Simulation summary

compound & case & method & remark & maximum pinhole diameter after loss of the most weakly bound molecule [Å] & θ$_{vdW}$ & maximum opening diameter [Å] & ⟨z$_{top}$⟩ of the adsorbed molecules relative to the surface [Å] \\
\hline
clean TiN(100) & full inhibitor layer of butylsilane (bound by SiH3(nBu) → SiC4H11* + ½ H2), 1.78 nm² cell, 5.6 molecules per nm² & r2SCAN+rVV10 & its electronic state is in doubt; the full layer is unfavourable at 200 °C and 100 Pa & 0.5 & 1 & 0.1 & 8.3 \\
amorphous SiO2 with 4.1 OH per nm² & full inhibitor layer of butylphosphonic acid (bound by BuPO3H2 + OH* → PC4H10O3* + H2O), 1.45 nm² cell, 3.4 molecules per nm² & r2SCAN+rVV10 & one patch of a glass that a learned potential made; the reference surface relaxed to a lower form; the slab has a lower form & 2.9 & 0.88 & 2.2 & 6.0 \\
clean Cu(111) surface & full inhibitor layer of ethanethiol (bound by EtSH → C2H5S* + ½ H2), 1.48 nm² cell, 6.1 molecules per nm² & r2SCAN+rVV10 & - & 2.8 & 0.97 & 0.5 & 5.3 \\
clean W(110) surface & full inhibitor layer of 1,3-dimethylimidazol-2-ylidene (bound by IMe → C5H7N2* + ½ H2), 1.48 nm² cell, 3.4 molecules per nm² & r2SCAN+rVV10 & the full layer is bonded otherwise than a lone molecule & 4.3 & 0.92 & 1.5 & 5.3 \\